Calculated properties

compound, symmetry, method, volume [Å³/atom]
Mn4GaAl, "Cmmm, orthorhombic", PET-OMat-S (machine-learned potential), 11.6
Mg2Cu3Bi, R-3m, HSE, 18.7